{"compound": "Co3Se4", "space_group": "C2/m", "system": "element: Se, hole: whole", "method": "r²SCAN, with a whole hole", "σ_abs at the first Se K-edge XAS peak (FCH) [Mb]": 0.0151}